{"compound": "B20 RuSi", "system": "+0.8% uniaxial strain along [110]", "method": "DFT (r2SCAN)", "volume [Å³ per atom]": 13.1}
{"compound": "Rh5TlAl4", "space_group": "P4/mmm", "method": "DFT (r2SCAN)", "ΔHf [eV atom⁻¹]": -0.92}
{"compound": "NaCl-type InTe", "system": "+2% uniaxial strain along [110], other dimensions held", "method": "HSE03", "near-Fermi-level density of states (DOS, window half-width ≈ 0.2 eV) [states/eV per atom]": 0.466, "mean Fermi speed [10⁵ m/s]": 9.825}
{"compound": "Ba2Sr2Zn", "space_group": "I4/mmm", "system": "+0.75% uniaxial strain along [100]", "method": "DFT-PBEsol", "near-Fermi-level density of states (DOS, window half-width ≈ 0.2 eV) [states/eV per atom]": 1.158, "strain energy Es [meV atom⁻¹]": 0.118, "uniaxial stress (+ tensile, − compressive) [GPa]": 0.196}